At the r2SCAN on HSE06 geometries level, Zn substituting for Hf in zircon-type HfSiO4 (charge -1, spin 1/2, about Cs symmetry, nucleus: O with 1 Si at 1.62 Å, 1 Hf at 2.16 Å and 1 Zn at 2.16 Å, 2.59 Å from the atom with the most spin) (remark: this charge is never the stable one) shows a CQ(¹⁷O) of 3.32 MHz and a net unpaired spin inside the atomic Voronoi polyhedron of 0.020 electrons.
At the DD-PBE0 on HSE06 geometries level, Ti substituting for Hf complexed with the O self-interstitial in HfO2 [Pca2_1] (charge +1, spin 1/2, about C1 symmetry, nucleus: O with 1 Ti at 2.04 Å and 2 Hf at 2.04 to 2.17 Å, 2.43 Å from the atom with the most spin) (remark: this charge is never the stable one; the electron may be partly the host's own; the sign means little, as η is near 1) shows a CQ(¹⁷O) of -1.74 MHz.
At the PBEsol on HSE06 geometries level, Ru substituting for Zr in monoclinic ZrO2 [P2_1/c] (charge -3, spin 1/2, about C1 symmetry, nucleus: O with 2 Zr at 1.92 to 2.00 Å, 2.89 Å from the atom with the most spin) (remark: this charge is never the stable one; the sign means little, as η is near 1) shows a CQ(¹⁷O) of 1.16 MHz.